crystal & case & functional & remark & result \\
\hline
α-cristobalite SiO$_2$(101) surface with a single-silanol density of 4.9 nm⁻² & reaction O-H* + O-BCl2* → (O)2BCl* + HCl (later ligand exchange; following O-H* + BCl3 → O-BCl2* + HCl; the grafted B is bonded to one O of the surface), 1.63 nm² surface cell & HSE06-D3(BJ)//r2SCAN+rVV10 & r2SCAN+rVV10 missed its lab check on barriers & activation barrier 0.85 eV; reverse barrier (from the adsorbed products) 0.71 eV \\
amorphous HfO$_2$ surface bearing 6.7 OH groups per nm² & reaction O-[C4H12NSi]* + Hf(MeCp)2Me2 → O-Hf(MeCp)2Me* + [C4H12NSi]Me (Hf(MeCp)2Me2 = dimethylbis(methylcyclopentadienyl)hafnium) at a full inhibitor layer of bis(dimethylamino)dimethylsilane (bound by SiMe2(NMe2)2 + H* → SiC4H12N* + C2H7N; 1.7 per nm²), 1.19 nm² supercell & ωB97M-V//r2SCAN+rVV10 & not checked against measurements; crowded by its periodic images; from a constrained structure, not a true saddle; one patch of a glass that a learned potential made; other bonds change too & activation barrier (from the adsorbed state) 3.76 eV \\
otherwise uncovered (2×1) Si(001) with SB steps in the rebonded configuration & reaction Cl* + H* → HCl(g) (recombinative desorption) at the two atoms of the upper terrace's last dimer (Si-Cl and Si-H), 4.73 nm² surface cell & rev-vdW-DF2//r2SCAN+rVV10 & r2SCAN+rVV10 missed its lab check on barriers; a lower path may exist; no saddle was found; other bonds change too; the steps were kept buckled, though a level form with spins is lower in some methods & activation barrier 2.56 eV; overall barrier (largest rise from any state to a later one, desorption included) 2.56 eV \\
Cl-covered Ge(001)-2×1 & reaction H(g) + Cl* → HCl(g) (abstraction by a radical) at a surface Ge atom, 2.56 nm² cell & HSE06-D3(BJ)//r2SCAN+rVV10 & r2SCAN+rVV10 missed its lab check on barriers & activation barrier (from the adsorbed state) 0.14 eV; transition-state energy (relative to the separated reactants) 0.12 eV; reverse barrier (from the adsorbed products) 1.26 eV; overall barrier (largest rise from any state to a later one, desorption included) 0.28 eV \\
β-Si3N4(0001) with 6.0 NH2 and 6.0 NH per nm² & reaction N-Hf(C5H5)(NMe2)2* + N2H4 → N-Hf(C5H5)(NMe2)(NHNH2)* + HNMe2 (co-reactant's ligand exchange; following N-H* + HfCp(NMe2)3 → N-Hf(C5H5)(NMe2)2* + HNMe2; the grafted Hf is bonded to one NH of the surface), 1.50 nm² cell & RPBE//r2SCAN+rVV10 & r2SCAN+rVV10 missed its lab check on barriers & activation barrier (from the adsorbed state) 1.20 eV; transition-state energy (relative to the separated reactants) 1.32 eV; reverse barrier (from the adsorbed products) 0.50 eV; overall barrier (largest rise from any state to a later one, desorption included) 1.32 eV \\
otherwise H-terminated Si(001)-(2×1) & reaction Br* + H* → HBr(g) (recombinative desorption) at the two atoms of one dimer (Ge-Br and Ge-H), 2.36 nm² surface cell & ωB97M-V//r2SCAN+rVV10 with a CCSD(T) cluster correction & r2SCAN+rVV10 missed its lab check on barriers; the saddle may be that of another motion & activation barrier 2.07 eV; reverse barrier (from the adsorbed products) 0.03 eV; overall barrier (largest rise from any state to a later one, desorption included) 2.40 eV \\